DFT results

We ran HSE06 on r2SCAN geometries (VASP) on titanium on a gallium site at an antiphase domain boundary lying on (110) in gallium antimonide (GaSb) (#216) (charge +1) (remark: not checked against measurements) and found that its segregation energy (on the site nearest the fault plane, negative if bound) is 0.325 eV and its segregation energy (on the lowest site near the fault, negative if bound) is -0.015 eV.
We ran PBEsol on r2SCAN geometries on V_Cu at the peak of the γ-line for 1/2[1-10] shear on the (110) plane in Cu (#225) (remark: not checked against measurements) and found that its segregation energy (on the site nearest the fault plane, negative if bound) is -0.984 eV.
When Mg substituting for Ga at the (111) coherent twin boundary in gallium arsenide (GaAs) (#216) (a rotation twin, charge -1) is calculated with PBEsol on rescaled r2SCAN geometries (VASP) (remark: not checked against measurements; uncertain by about 0.005 eV from the potential step across the fault), the segregation energy (on the site nearest the fault plane, negative if bound, from the side of the polar fault on which the guest's energy is lower) is -0.022 eV.
When Nb on Ir's site at the top of the slip by 1/6[11-2] on (111) in Ir (Fm-3m) is calculated with PBEsol on r2SCAN geometries (remark: not checked against measurements), the segregation energy (on the site nearest the fault plane, negative if bound) is -0.066 eV and the segregation energy (on the lowest site near the fault, negative if bound) is -0.176 eV.
We ran r²SCAN on arsenic replacing nitrogen at the prismatic stacking fault on the (11-20) plane in gallium nitride (GaN) (#186) (with a shift of 1/2[1-101], charge 0) (remark: not checked against measurements) and found that its segregation energy (on the site nearest the fault plane, negative if bound) is -0.406 eV.
When S on Si's site at the extrinsic stacking fault on (111) in SiC (F-43m) (charge 0) is calculated with HSE06 on r2SCAN geometries (remark: not checked against measurements; a lower structure may be missing), the segregation energy (on the site nearest the fault plane, negative if bound) is 0.036 eV and the segregation energy (on the lowest site near the fault, negative if bound) is 0.023 eV.
We ran PBEsol on r2SCAN geometries on Mg substituting for B at the (111) coherent twin boundary in BN (#216) (a rotation twin, charge -1) (remark: not checked against measurements) and found that its segregation energy (on the site nearest the fault plane, negative if bound, from the side of the polar fault on which the guest's energy is lower) is -0.123 eV and its segregation energy (on the lowest site near the fault, negative if bound, from the side of the polar fault on which the guest's energy is lower) is -0.321 eV.
We ran rev-vdW-DF2 on the Mo_Co defect 3.0 Å beneath the Co/Si-terminated (100) surface of CoSi (remark: this method missed its lab check on pure metals) and found that its segregation energy (from the like site 4.3 Å deep, negative if this site is favored) is -0.22 eV.